Simulation summary

PBE predicts that the (010) surface plane of HfZr$_2$CN$_2$ in Imm2 (6.9 Å film) has a surface formation energy of 1.5 J m⁻². r2SCAN predicts that the (10$\bar{1}$1) surface plane of Co$_6$MoSi$_6$ in P6/mmm (7.3 Å film) (remark: doubtful: it includes the strain energy of another functional's geometry) has a surface formation energy of 2.3 J m⁻². PBE gives the (10-10) surface of TiNbAlC in P-3m1 (13.3 Å film) a work function of 3.7 eV. HSE06@PBE predicts that the (11$\bar{2}$0) surface plane of Zn$_2$SeTe in P3m1 (6.3 Å film) has a calculated energy band gap of 2.9 eV. In experiments on bulk ZnSe0.5Te0.5 (alloy, F-43m), the band gap is 2.3 eV. PBEsol gives the (0001) surface plane of GaAlO$_3$ in R$\bar{3}$ (4.4 Å film) an E$_{vac}$ − E$_{CBM}$ of 3.1 eV. PBEsol predicts that SrPbTi2O6 in Fm-3m has a bulk modulus B of 188 GPa. PBE+D3(BJ) gives LuVS$_6$ in Pm a mean spacing of neighbouring layers of 8.970 Å. PBE predicts that a sheet of TiSnPtSe6 in Cm (2 layers) has an ionization energy of 5.3 eV. PBEsol predicts that the (100) surface plane of Ga$_3$PAs$_2$ in Imm2 (7.9 Å film) has an ionization energy of 5.1 eV. SCAN gives $\mathrm{Al_{Si}}$ (5-fold site) in LaIrSi$_3$ in I4mm (3.7% Al) a density of states within about 0.4 eV of the Fermi energy of 0.298 states/eV per atom. PBEsol+D3(BJ) predicts that the (11$\bar{2}$0) surface plane of AgBiS$_2$ in R$\bar{3}$m (8.3 Å film) (remark: doubtful: it includes the strain energy of another functional's geometry) has a surface formation energy of 0.5 J m⁻². r2SCAN+D3(BJ) predicts that a nanosheet of HfTiSe$_2$Te$_2$ in Pm (2 layers) (remark: doubtful) has a work function of 5.0 eV. PBEsol gives $\mathrm{In_{Mo}}$ in a sheet of WMoS$_4$ (under +1% of biaxial strain in its plane, 16.7% In) (remark: doubtful) a cell spin magnetic moment of 0.994 μ_B. PBE gives the (11$\bar{2}$0) surface plane of SnPb$_3$C$_2$Ge$_2$ in P3m1 (10.3 Å film) an average nearest-neighbor distance of 2.442 Å, a slab thickness between the outermost nuclei of 9.756 Å and a shortest interatomic distance of 2.224 Å. MS2 predicts that Ti2Ni2SiGe in Pmn21 (remark: doubtful: it includes the strain energy of another functional's geometry) has an energy relative to the composition-weighted average of TiNiGe and TiNiSi in their Pnma forms of -0.096 meV atom⁻¹. LDA gives $\mathrm{As_{Se}}$ in Sc$_4$O$_3$Se$_2$S in C2 (1 in 8) a calculated largest E$_g$ near the Fermi energy of 0.288 eV and a calculated energy separation between the highest filled and lowest empty states of 0.000 eV. PBE predicts that $\mathrm{v_{Hf}}^{0}$ (8-fold site) in Hf$_2$SnSiO$_8$ in I$\bar{4}$m2 (24-atom cell) has a mean outward displacement of first-shell atoms from the defect site of 0.282 Å and a maximum host-atom displacement of 0.399 Å. r2SCAN predicts that NbWSe$_2$Te$_2$ in P3m1 (remark: doubtful: the average over energy may be far from the value at the Fermi level itself, and can even change the other way) has a density of states within about 0.4 eV of the Fermi energy of 0.421 states/eV per atom. PBEsol gives $\mathrm{H_{i}}^{0}$ in Al$_2$AsSb in R3m (28-atom cell) a maximum host-atom displacement of 0.495 Å. WC predicts that Sn$_2$Si$_3$Ge$_5$ in C2 (remark: doubtful: it includes the strain energy of another functional's geometry) has a ΔH$_f$ of 0.0 eV/atom. rev-vdW-DF2 predicts that V$_2$MnCo in P4/mmm has a magnetization M of 0.4 μB per atom. HSEsol gives the (110) surface of zinc-blende AlAs in F-43m (4.0 Å film) an E$_{vac}$ − E$_{CBM}$ of 3.5 eV. As measured, AlAs (F-43m) has an electron affinity of 3.5 eV (300 K). LDA gives Ta3Nb2 in C2/m a density of states within about 0.4 eV of the Fermi energy of 1.262 states/eV per atom. LDA (VWN) predicts that $\mathrm{v_{Ta}}^{0}$ in TaTi$_3$N$_4$ in P$\bar{3}$m1 (32-atom cell) has a density of states within about 0.4 eV of the Fermi energy of 0.600 states/eV per atom. PBE gives the (0001) surface plane of quartz (SiO$_2$) in P3$_1$21 (10.9 Å film) (remark: doubtful: it includes the strain energy of another functional's geometry) a surface formation energy of 2.3 J m⁻². Experimentally, SiO2 (quartz, P3121) has a mean surface energy of 0.78 J/m² (powder). PET-OMat-S (machine-learned potential) predicts that the (10$\bar{1}$0) surface plane of hexagonal Laves phase Be$_2$Fe (7.2 Å film) has a surface formation energy of 2.9 J m⁻². PBE predicts that a nanosheet of Zr$_2$Se$_3$S has a hole effective mass (harmonic mean over directions) of 0.188 m0. optB88-vdW predicts that the (100) surface plane of CoAl$_6$ in I4/mmm (4.2 Å film) has a density of states within about 0.2 eV of the Fermi energy of 0.681 states/eV per atom. PBEsol predicts that a vanadium substitutional on zirconium (site 3 of 3) in ZrSiC$_2$ in P3m1 (16.7% V) (remark: doubtful: the moment doesn't fit the electron count, so bands are partly filled on this k-mesh) has a cell spin magnetic moment of 0.755 μ_B and a highest spin moment of any atom of 0.460 μ_B. PBEsol predicts that $\mathrm{C_{N}}$ (site 2 of 2) in YSc$_2$N$_3$ in C2/m (1 in 15) (remark: doubtful) has a cell spin magnetic moment of 0.099 μ_B and a highest spin moment of any atom of 0.021 μ_B. r2SCAN gives the (10$\bar{1}$0) surface plane of nickeline (NiAs) (12.5 Å film) a density of states within about 0.2 eV of the Fermi energy of 0.532 states/eV per atom. AM05 gives Nb$_3$Bi in Pm$\bar{3}$n a calculated energy band gap of 0.0 eV. In experiments on it, the band gap is 0 eV (A15, a metal, no gap).